DFT results

Calculations on Fe5CoB2 (space group No. 119) (start: PBEsol) with G₀W₀@PBEsol yield a G0W0/PBEsol hot-electron lifetime at 2 eV of 3.0 fs, an inelastic mean free path λ for electrons at 2 eV from one-shot GW with a PBEsol starting point of 0.8 nm, an inelastic lifetime τ of 2 eV holes from PBEsol-based G0W0 of 4.5 fs, a hole λ_inel (2 eV, G₀W₀ on PBEsol) of 0.5 nm, an inelastic mean free path λ for electrons at 5 eV from one-shot GW with a PBEsol starting point of 0.6 nm and a λ_maj/λ_min for 2 eV electrons (G0W0/PBEsol) of 12.1.
With G₀W₀@PBEsol, we obtain for Fe2Co (space group C2/m) (start: PBEsol) a G0W0/PBEsol hot-electron lifetime at 2 eV of 3.5 fs, an inelastic mean free path λ for electrons at 2 eV from one-shot GW with a PBEsol starting point of 1.2 nm, an inelastic lifetime τ of 2 eV holes from PBEsol-based G0W0 of 5.3 fs, a hole λ_inel (2 eV, G₀W₀ on PBEsol) of 0.8 nm, an inelastic mean free path λ for electrons at 5 eV from one-shot GW with a PBEsol starting point of 1.1 nm and a λ_maj/λ_min for 2 eV electrons (G0W0/PBEsol) of 28.0.